At the r2SCAN meta-GGA level, a (001)-oriented surface of Bi₃PtO₇ (space group C222₁, #20) (terminated by Bi₂O₃ over 2 O) shows a work function Φ of 4.68 eV.
According to r2SCAN meta-GGA, a (001)-oriented surface of HfZr₅N₅ (space group C2/m, #12) (terminated by Zr over ZrN) has a work function Φ of 3.02 eV.
According to r2SCAN meta-GGA, the (101) surface of Na2Ti2Sb2O (space group I4/mmm) (ending in Na over Sb) has a work function Φ of 3.27 eV.
At the r2SCAN meta-GGA level, the (100) surface of Co2GaAl (space group Fm-3m) (ending in GaAl over 2 Co) shows a work function Φ of 4.04 eV.
According to r2SCAN meta-GGA, a (102)-oriented surface of Y₂BiO₅ (space group P2₁/c, #14) (terminated by 4 O (out of 10 O) over YBi) has a work function Φ of 5.85 eV.
According to r2SCAN meta-GGA, a (100)-oriented surface of holmium monosulfide (space group Fm3̄m, #225) (terminated by HoS over HoS) has a work function Φ of 2.28 eV.
According to r²SCAN+rVV10, a (100)-oriented surface of ScTeSe₄ (space group C2/m, #12) (terminated by Se over Se and ScTe) has a work function Φ of 6.15 eV.
At the r2SCAN meta-GGA level, the (100) surface of Zr4GaSi (space group I422) (ending in 2 Zr over GaSi) shows a work function Φ of 2.84 eV.